DFT results

Compound	System	Functional	Remark	Result
β-Si₃N₄(0001) (6.0 NH₂/nm², 6.0 NH/nm²)	surface N atom (bonded to H and Si, and to Ge of the adsorbate; accepting an H bond from N; 0.1 Å below the adsorbate-free surface's top heavy atom) beside intact adsorbed GeCl4, adsorbate coverage of 0.67 per nm²	r2SCAN on r2SCAN+rVV10 geometries	a bond of the surface opens	Bader charge of N (ground state) -1.71 e; Bader charge of N (with the core hole, counting its charge) -1.45 e
SiO₂ (amorphous, 4.1 surface OH per nm²)	N atom (in C3H8HfN; bonded to 2 C and Hf) of the adsorbed product of the step O-H* + (O)2Hf(NEtMe)2* → (O)3Hf(NEtMe)* + HNEtMe (earlier: Hf(NEtMe)4 binds at O-H and loses NEtMe as HNEtMe, then the grafted group loses NEtMe as HNEtMe to another O-H), adsorbate coverage of 0.69 per nm²	r2SCAN on r2SCAN+rVV10 geometries	one small patch, and a learned potential made the glass; the surface is metastable, as it has a lower form; the product may have lower forms	Bader charge of N (ground state) -1.28 e; Bader charge of N (with the core hole, counting its charge) -1.19 e; adsorbate's gain of Bader electrons with the core hole (which overstates the charge transfer) 0.22